Simulation summary

[ωB97M-V/C-PCM//B3LYP-D4 with no outer waters] aqueous complexation reaction [In(H2O)6]3+ + C3H3NS = [In(C3H3NS)(H2O)5]3+ + H2O, ligand, in any protonation state: thiazole (remark: the same calculation in ωB97M-V/SMD missed its lab check): log stability constant (log₁₀ K) at 25 °C = 5.0
[r2SCAN-D4/SMD//B3LYP-D4 with no outer waters] displacement of 2 H2O from [Co(H2O)6]²⁺(aq) by C5H7O2⁻(aq) to form [Co(C5H7O2)(H2O)4]⁺(aq), ligand, in any protonation state: acetylacetonate (remark: the same calculation in ωB97M-V/SMD missed its lab check; the method's mean absolute error on like measurements is 8.8 log units): log stability constant (log₁₀ K) at 25 °C = 15.3
[r2SCAN-D4/SMD//B3LYP-D4 with no outer waters] Cu(C2H4NO2)(H2O)(aq) + C2H4NO2⁻ = Cu(C2H4NO2)2⁻ + H2O, ligand, in any protonation state: glycinate (remark: the same calculation in ωB97M-V/SMD missed its lab check; the method's mean absolute error on like measurements is 8.8 log units): log stability constant (log₁₀ K) at 25 °C = 7.8
[ωB97M-V/SMD//B3LYP-D4 with no outer waters] the aqueous equilibrium [Cu(C2H3N3)(H2O)5]²⁺ + C2H3N3 ⇌ [Cu(C2H3N3)2(H2O)3]²⁺ + 2 H2O, ligand, in any protonation state: 1,2,4-triazole (remark: this method missed its lab check; the method's mean absolute error on like measurements is 8.1 log units): log stability constant (log₁₀ K) at 25 °C = 2.2, ΔrG° at 25 °C = -12.8 kJ mol⁻¹